DFT results

cubic Os1 V1 [Pm-3m, No. 221], spin-restricted; GGA-PBE; average volume per atom: 13.8 Å³ per atom
monoclinic Li1 S2 Sc1 [Pm, No. 6]; r²SCAN; average volume per atom: 18.1 Å³ per atom
cubic B1 P1 S3 [P213, No. 198]; r²SCAN+rVV10; average volume per atom: 26.5 Å³ per atom
tetragonal sodium perrhenate [I41/a, No. 88]; r²SCAN+rVV10; average volume per atom: 13.3 Å³ per atom